Computed values

Calculations on ordered Ga₀.₂Al₀.₈As (I-4) with hybrid DFT (HSE06) yield a calculated Eg (direct) of 2.55 eV and a bandgap calculated with spin–orbit coupling (SOC) of 1.96 eV.
With DFT (r2SCAN), we obtain for a Ru₂B(310) slab (P4₂/mnm) a surface energy σ of 1.75 J/m².
Calculations on SrMg5P4 (P-3m1) with DD-RSH-CAM with spin-orbit coupling yield a calculated lowest direct band-to-band transition energy minus band gap in DD-RSH-CAM of 0.72 eV.
Calculations on LaPt₃Se₄ (Pm-3n) with r2SCAN+rVV10 yield an average volume per atom of 21.6 Å^3/atom.
With DFT (r2SCAN), we obtain for a Sc₃Os₃Ge₂Si(10-10) slab (P-62m) a workfunction of 4.08 eV.
With r2SCAN+U, we obtain for Pb₈Cu₂O₉ (P1) (temperature: 300) a maximum directional κL at 300 K from the r2SCAN+U phonon Boltzmann transport equation of 1.03 W/(m K), an average lattice thermal conductivity of the isotopically pure crystal at 300 K (BTE, r2SCAN+U) of 0.68 W/(m K), a r2SCAN+U BTE 4ph share of heat-carrying phonon scattering at T = 300 K of 16.3 %, a mean free path at which the normalized cumulative κph reaches 0.5 at 300 K in r²SCAN+U BTE calculations of 10.2 nm, a BTE-calculated LTC along the a axis at 300 K using r2SCAN+U of 1.02 W/(m K) and a r2SCAN+U phonon thermal conductivity in the b direction at 300 K from the Boltzmann transport equation of 0.32 W/(m K).
Calculations on Zn₂AuGaTe₄ (I-42m) with r2SCAN+rVV10 yield a magnetic moment of 0.00 μ_B/atom.
With HSE06+D3, we obtain for Sn₂O₃ (R-3) an average volume per atom of 16.3 Å^3/atom.
Calculations on AgCuIn₂S₄ (I-4) (bands: hse06, direction: fastest, kelvin: 300, field: 100, length: 50) with ensemble Monte Carlo (on r2SCAN's valleys corrected by HSE06) yield an average electron transit velocity for the first 50 nm traveled in a 100 kV/cm field of 3.34 10⁷ cm/s and an electron mobility parallel to the electric field (Monte Carlo) of 1400 cm²/Vs.
With r2SCAN+rVV10, we obtain for YIn11N12 (P3m1) (remark: without scattering by electrons; metallic, and in good metals electrons carry most of the heat; the lattice part leaves out scattering by electrons, so may be too high) a phononic thermal conductivity κph parallel to the crystallographic a axis at 300 K from the BTE at the r2SCAN level of 59.74 W/(m K), a component of the lattice thermal conductivity tensor along b at 300 K (DFT-r2SCAN, BTE) of 59.74 W/(m K), a κph ∥ c (300 K, BTE, r2SCAN) of 30.95 W/(m K), a direction-averaged phonon thermal conductivity of the isotopically pure crystal at 300 K from the Boltzmann transport equation with r2SCAN of 50.54 W/(m K) and a LTC in the direction of easiest heat flow at 300 K from the phonon Boltzmann equation at the r2SCAN level of 59.74 W/(m K).
With DFT (r2SCAN), we obtain for delafossite YCuO₂ (R-3m) a magnetic moment of 0.00 μ_B/atom.
With r2SCAN+rVV10, we obtain for a MgI₂(100) slab (Ibam) a surface energy σ of 0.10 J/m².